First-principles data

r2SCAN+rVV10 predicts that the band of the Mo-O stretch of O bonded to Mo and Si (mixed with the Si-O stretch of O bonded to Mo and Si; one mode per cell) at the reacting site before the step O-MoCl4* + N2H4 → O-MoCl3(NHNH2)* + HCl (earlier: MoCl5 binds at O-H and loses Cl as HCl) on OH-terminated α-cristobalite SiO2(101) with 4.9 single Si-OH groups per nm² (1.6 nm² cell) (remark: not checked against measurements) has an IR intensity per cell with the field normal to the surface of 350 km/mol.